DFT results

Crystal & Symmetry & Case & Theory & Remark & Result \\
\hline
La3Sb2Te & P-3m1 & - & hybrid DFT (HSE06) & - & enthalpy of formation -1.66 eV/atom \\
Li4Si2SeS5 & P1 & - & DFT (PBEsol) & - & electron effective mass 0.48 m_0 \\
Zn2SnMgO4 & Pmm2 & - & DFT (PBEsol) & without LO-TO splitting & highest-frequency Γ mode without LO–TO splitting 524 cm^-1 \\
GaIn5 & C2/m & - & DFT (PBEsol) & - & bulk elastic modulus 47 GPa \\
BeCdGe2Bi4 & I-4 & - & SevenNet-0 (machine-learned potential) & - & elastic constant C44 6.32 GPa; Poisson's ratio (Hill) 0.424; longitudinal sound velocity v_l (polycrystalline) 2.501 km s⁻¹; aggregate shear-wave velocity V_S 0.910 km s⁻¹; elastic-constant Debye temperature T_D 96.20 K \\
AlCoIrTa & R3m & - & MACE-MPA-0 (machine-learned potential) & - & enthalpy of formation -0.58 eV/atom \\
ZnNS3 & C2/m & - & rVV10 & - & calculated bandgap 0.00 eV \\
AlBAs2 & P-4m2 & -1.5% biaxial strain in the (001) plane & hybrid DFT (HSE06) & without LO-TO splitting & highest-frequency Γ mode without LO–TO splitting 658 cm^-1 \\